compound, system, theory, remark, result
"initially bare Rh(100), after adsorbing 0.9 S per nm²", "reaction H2S(g) → S(surface) + H2(g), 1.15 nm² cell", RPBE//r2SCAN+rVV10, r2SCAN+rVV10 missed its lab check, "cumulative average reaction energy up to this coverage, starting from zero -2.33 eV"
cyclo[C(CH2CH3)CH2CH2CH2CH2]* → cyclo[C(CH2CH3)CH2CH2CH2CH]* + H* on Al/Ru-terminated RuAl(110), -, RPBE//rev-vdW-DF2, -, activation energy from the adsorbed reactant 0.03 eV